LAK on r2SCAN geometries gives an O atom (bonded to 1 In, 1 Ga and 1 Zn at 1.84 to 2.09 Å) in amorphous In-Ga-Zn oxide (In:Ga:Zn = 2:2:1) (defect-free, quenched sample 5) (remark: such values missed their lab check; a learned potential made the glass) a C_Q(¹⁷O) of 4.36 MHz.

HSE06 on r2SCAN geometries predicts that an O atom (bonded to 1 In, 1 Ga and 2 Zn; 3.12 Å from the defect) at interstitial H (charge -1; as H on metal; nearest metals Zn at 1.6 Å, Zn at 1.8 Å, Ga at 2.8 Å, Ga at 3.0 Å and In at 3.1 Å) in a-InGaZnO<sub>4</sub> (cooling rate 3 K/ps) (remark: such values missed their lab check; a learned potential made the glass; usually not the lowest form at this charge) has a C_Q(¹⁷O) of -3.71 MHz.

LAK on r2SCAN geometries gives an O atom (bonded to 1 Ga and 2 Zn; to 2 Ga and 1 Zn without the defect; 2.90 Å from the defect) at an O vacancy holding one H (charge +1; as H on metal; the missing O was bonded to 1 In and 2 Ga; nearest metals Ga at 2.1 Å, Ga at 2.4 Å, In at 2.7 Å, Zn at 3.2 Å and Zn at 3.2 Å) in amorphous In-Ga-Zn oxide (In:Ga:Zn = 2:1:2) (remark: such values missed their lab check; a learned potential made the glass) a C_Q(¹⁷O) of 4.20 MHz.

LAK on r2SCAN geometries gives an O atom (bonded to 3 In and 1 Ga at 1.85 to 2.49 Å) in amorphous InGaO_x (In/Ga = 1/1) (defect-free, melt-quenched sample 3) (remark: such values missed their lab check; a learned potential made the glass) a C_Q(¹⁷O) of -3.29 MHz.

r2SCAN with semicore states predicts that an O atom (bonded to 1 In and 2 Ga at 1.88 to 2.15 Å) in amorphous In-Ga-Zn oxide (In:Ga:Zn = 2:1:1) (defect-free, quenched sample 5) (remark: such values missed their lab check; a learned potential made the glass) has a C_Q(¹⁷O) of 4.40 MHz.

LAK on r2SCAN geometries predicts that an O atom (bonded to 2 In and 1 Ga; 3.97 Å from the defect) at interstitial H (charge -1; as a hydroxyl; nearest metals Zn at 2.5 Å, Ga at 2.6 Å, In at 2.8 Å, In at 2.9 Å and In at 3.0 Å) in In-Ga-Zn oxide (amorphous, 2:3:1 metal atomic ratio) (remark: such values missed their lab check; a learned potential made the glass; metals trap two of the electrons, and in HSE06 such forms are almost never as stable as charge +1; includes a lasting rearrangement of the glass; the sign means little, as η is near 1) has a C_Q(¹⁷O) of -3.54 MHz.

LAK on r2SCAN geometries gives an O atom (bonded to 4 In at 2.16 to 2.19 Å) in In-Ga-Zn oxide (amorphous, 4:1:1 metal atomic ratio) (defect-free, melt-quenched sample 1) (remark: such values missed their lab check; a learned potential made the glass) a C_Q(¹⁷O) of -0.76 MHz.

HSE06 on r2SCAN geometries gives an O atom (bonded to 2 In and 2 Zn; 3.05 Å from the defect) at interstitial H (charge -1; as H on metal; nearest metals Zn at 1.7 Å, In at 1.9 Å, Zn at 2.3 Å, In at 2.7 Å and In at 3.3 Å) in In-Ga-Zn oxide (amorphous, 3:1:1 metal atomic ratio) (remark: such values missed their lab check; a learned potential made the glass; usually not the lowest form at this charge; includes a lasting rearrangement of the glass) a C_Q(¹⁷O) of 3.32 MHz.